At the harmonic transition-state theory on RPBE//rev-vdW-DF2 level, the reaction Rh(C2H4)2(acac)* → Rh(C2H4)2* + acac* on Rh(211) precovered with 7.9 NH per nm² (1.78 nm² cell, acac: acetylacetonate) (remark: may be too fast, as any rise to the separated fragments isn't counted) shows a log10 of the reactive sticking probability at 300 °C, assuming no blocking by the layer of -27.6. At the harmonic transition-state theory on RPBE//rev-vdW-DF2 level, CH3OH* dissociation to CH3O* + H* on O/Mo(110) with 8.0 O atoms/nm² (1.12 nm² surface supercell) (remark: any barrier to entering the layer is left out) shows a log10 of the reactive sticking probability at 300 °C, assuming no blocking by the layer of -7.4. According to harmonic transition-state theory on rev-vdW-DF2, adsorbed HCOOH splitting into adsorbed HCO and OH on Ir(111) predosed with 1.9 (Cp) per nm² (1.61 nm² surface supercell) (remark: this method missed its lab check on clean surfaces' barriers; the layer has a lower arrangement that the search missed; any barrier to entering the layer is left out) has a log10 of the reactive sticking probability at 300 °C, assuming no blocking by the layer of -2.3. According to harmonic transition-state theory on rev-vdW-DF2, the reaction Ru(chd)(CO)3* → Ru(CO)3* + chd* on Ru(10-15) precovered with 5.9 NH per nm² (1.69 nm² cell, chd: 1,3-cyclohexadiene) (remark: this method missed its lab check on clean surfaces' barriers; the layer rearranges into a higher form than its reference, and a lower one may exist; the search may have missed a lower arrangement of the layer; DFT didn't follow the whole path; may be too fast, as any rise to the separated fragments isn't counted) has a log10 of the reactive sticking probability at 300 °C, assuming no blocking by the layer of 0.0. According to harmonic transition-state theory on optB88-vdW//rev-vdW-DF2, the reaction NiCp(NO)* → Ni(cyclo[CCHCHCHCH])(NO)* + H* on Ni/Si-terminated NiSi(111) precovered with 2.6 Si per nm² (1.16 nm² surface supercell) (remark: the same calculation in rev-vdW-DF2 missed its lab check on clean surfaces' barriers; may be too fast, as any rise to the separated fragments isn't counted) has a log10 of the reaction probability per gas-surface collision at 300 °C of 0.0. At the harmonic transition-state theory on RPBE//rev-vdW-DF2 level, Nb(CH3)3Cl2* → Nb(CH3)2Cl2* + CH3* on NbSi2(10-12) with Si termination and a N(CH3)2 precoverage of 3.3 per nm² (1.53 nm² surface supercell) (remark: the layer rearranges into a higher form than its reference, and a lower one may exist; the search may have missed a lower arrangement of the layer; may be too fast, as any rise to the separated fragments isn't counted) shows a log10 of the reactive sticking probability at 300 °C, assuming no blocking by the layer of -28.7.